InGaZnO4 (amorphous, quench rate = 3 K/ps), Ga atom (with a share of the trapped electrons; neighbours O at 1.85, 1.88 and 1.96 Å; nearest metal In at 2.64 Å; 2.63 Å from the defect) at interstitial H (charge -1; as a hydroxyl; nearest metals Ga at 2.4 Å, Zn at 2.6 Å, Ga at 2.6 Å, In at 2.7 Å and In at 2.9 Å) by HSE06 ΔSCF on r2SCAN geometries (remark: not checked against measurements; a learned potential made the glass; metals trap two of the electrons, and in HSE06 such forms are almost never as stable as charge +1; includes a lasting rearrangement of the glass; without the cell's charged background, about 0.2 eV higher per unit of positive charge) -> Ga 2p binding energy relative to the average for gallium in the defect-free film -0.42 eV
alpha-gallium nitride, Al dopant on a Ga site complexed with interstitial H (Al_Ga–H_i), charge -1, atom: Ga with 1 H at 1.84 Å and 4 N at 1.97 to 2.03 Å, 1.8 Å from the defect by PBEsol ΔSCF on r2SCAN geometries (remark: such values missed their lab check, which had only other elements) -> Ga 2p core-level binding energy shift from the defect-free crystal -0.68 eV
a-Al2O3/a-InGa3Zn2O8 stack, Ga atom (bonded to 4 O at 1.81 to 1.90 Å; 0.5 Å into the amorphous InGa3Zn2O8 from the interface) in a stack by r2SCAN ΔSCF on HSE06 geometries (remark: atoms' shifts narrowly missed their lab check; one small model of the interface) -> E_B − ⟨E_B⟩ for Ga 2p (average taken inside the amorphous InGa3Zn2O8) 0.12 eV
monoclinic gallium oxide, O interstitial complexed with an O interstitial (O_i–O_i), charge +2, on the O site with 3 Ga at 1.84 to 1.94 Å, atom: Ga with 4 O at 1.79 to 2.08 Å, 2.6 Å from the defect by PBEsol ΔSCF on r2SCAN geometries (remark: such values missed their lab check, which had only other elements) -> Ga 2p binding energy shift with respect to the corresponding site in the pristine bulk 1.30 eV, ΔE_B(Ga 2p) relative to the perfect-crystal Ga site average 1.37 eV
amorphous In-Ga-Zn oxide (In:Ga:Zn = 2:1:1), metal with a share of the trapped electrons at an O vacancy (charge 0) by HSE06 ΔSCF on r2SCAN geometries (remark: not checked against measurements; a learned potential made the glass; some sites may ionize in a larger cell) -> average Ga 2p chemical shift at 16 gallium sites from the mean gallium binding energy in the defect-free film -0.28 eV, Ga 2p CLS (min. of 16 Ga sites, site BE minus average Ga BE in the defect-free film) -0.59 eV, XPS binding-energy shift of Ga 2p from the gallium average in the defect-free film (highest value among 16 sites where the probed atom is Ga) 0.09 eV, site-to-site variation (1σ) in the Ga 2p core-level shift across the 16 sites where the atom in question is Ga 0.20 eV, average Zn 2p chemical shift at 5 zinc sites from the mean zinc binding energy in the defect-free film 0.18 eV, Zn 2p CLS (min. of 5 Zn sites, site BE minus average Zn BE in the defect-free film) -0.19 eV
amorphous In-Ga-Zn oxide (In:Ga:Zn = 2:1:2), Ga atom (with a share of the trapped electrons; neighbours O at 1.88, 1.90 and 1.96 Å; nearest metal In at 2.73 Å; 1.24 Å from the defect) at an O vacancy (charge 0; the missing O was bonded to 1 In and 2 Ga; nearest metals Ga at 1.2 Å, In at 1.9 Å, Ga at 2.1 Å, Ga at 3.3 Å and Zn at 3.4 Å) by HSE06 ΔSCF on r2SCAN geometries (remark: not checked against measurements; a learned potential made the glass; it may ionize in a larger cell) -> Ga 2p binding energy relative to the average for gallium in the defect-free film -1.00 eV
SiO2 on the polar faces of GaN, Ga atom (bonded to 3 N at 1.87 to 1.89 Å; 0.0 Å from the defect's centre; 1.1 Å into the GaN from the interface at the Ga face (0001) of GaN) at a Ga dangling bond (backed by three N) (charge +1; 1.1 Å into the GaN from the interface at the Ga face (0001) of GaN) in a stack by r2SCAN ΔSCF on HSE06 geometries (remark: atoms' shifts narrowly missed their lab check; one small model of the interface) -> change in the same atom's Ga 2p binding energy on introducing the defect 1.75 eV
a-InGaO (In:Ga = 1:5), Ga atom (with a share of the trapped electrons; neighbours O at 1.87, 1.95 and 2.02 Å; nearest metal Ga at 2.56 Å; 1.48 Å from the defect) at an O vacancy (charge 0; the missing O was bonded to 3 Ga; nearest metals Ga at 1.5 Å, Ga at 1.6 Å, Ga at 2.3 Å, In at 3.1 Å and Ga at 3.4 Å) by r2SCAN ΔSCF (remark: not checked against measurements; a learned potential made the glass) -> Ga 2p binding energy relative to the average for gallium in the defect-free film -0.32 eV
amorphous indium gallium zinc oxide with an atomic ratio of In:Ga:Zn = 1:3:6, Ga atom (with a share of the trapped electrons; neighbours O at 1.82, 1.87 and 1.93 Å; nearest metal Ga at 2.34 Å; 4.9 Å from the defect) at interstitial H (charge -1; as a hydroxyl; nearest metals Ga at 2.4 Å, Zn at 2.5 Å, Zn at 2.6 Å, Zn at 2.7 Å and Ga at 2.9 Å) by LAK ΔSCF on r2SCAN geometries (remark: not checked against measurements; a learned potential made the glass; metals trap two of the electrons, and in HSE06 such forms are almost never as stable as charge +1; includes a lasting rearrangement of the glass; without the cell's charged background, about 0.2 eV higher per unit of positive charge) -> Ga 2p binding energy relative to the average for gallium in the defect-free film -0.52 eV
amorphous indium gallium zinc oxide with an atomic ratio of In:Ga:Zn = 1:1:2, Ga atom (neighbours O at 1.83, 1.84 and 1.85 Å; H at 1.62 Å; nearest metal Ga at 3.08 Å; 1.62 Å from the defect) at an O vacancy holding one H (charge -1; as H on metal; the missing O was bonded to 2 Ga and 1 Zn; nearest metals In at 1.8 Å, Zn at 2.1 Å, Ga at 2.7 Å, In at 3.0 Å and Ga at 3.1 Å) by LAK ΔSCF on r2SCAN geometries (remark: not checked against measurements; a learned potential made the glass; it may ionize in a larger cell; metals trap two of the electrons, and in HSE06 such forms are almost never as stable as charge +1; without the cell's charged background, about 0.2 eV higher per unit of positive charge) -> Ga 2p binding energy relative to the average for gallium in the defect-free film -0.20 eV
amorphous In-Ga-Zn oxide (In:Ga:Zn = 2:2:1), nearest metal to an H on metal at interstitial H (charge -1) by r2SCAN ΔSCF (remark: not checked against measurements; a learned potential made the glass; without the cell's charged background, about 0.2 eV higher per unit of positive charge; some sites include a lasting rearrangement of the glass; most sites probably have a lower form) -> average Ga 2p chemical shift at 10 gallium sites from the mean gallium binding energy in the defect-free film -0.15 eV, Ga 2p CLS (min. of 10 Ga sites, site BE minus average Ga BE in the defect-free film) -0.44 eV, XPS binding-energy shift of Ga 2p from the gallium average in the defect-free film (highest value among 10 sites where the probed atom is Ga) 0.32 eV, mean core-level binding-energy shift ΔE_B of Ga 2p (3 sites bonded to 3 O and 1 H, zero at the Ga average of the defect-free film) -0.04 eV, mean core-level binding-energy shift ΔE_B of Ga 2p (6 sites bonded to 4 O and 1 H, zero at the Ga average of the defect-free film) -0.15 eV, average Zn 2p chemical shift at 7 zinc sites from the mean zinc binding energy in the defect-free film 0.01 eV
amorphous In-Ga-Zn oxide (In:Ga:Zn = 1:3:2), Ga atom (neighbours O at 1.88, 1.88, 1.95 and 2.02 Å; H at 1.71 Å; nearest metal In at 3.01 Å; 1.71 Å from the defect) at an O vacancy holding one H (charge +1; as H on metal; the missing O was bonded to 1 In and 2 Ga; nearest metals Ga at 1.8 Å, In at 2.1 Å, Ga at 2.8 Å, Ga at 3.2 Å and Ga at 3.2 Å) by r2SCAN ΔSCF (remark: not checked against measurements; a learned potential made the glass; without the cell's charged background, about 0.2 eV higher per unit of positive charge) -> Ga 2p binding energy relative to the average for gallium in the defect-free film 0.03 eV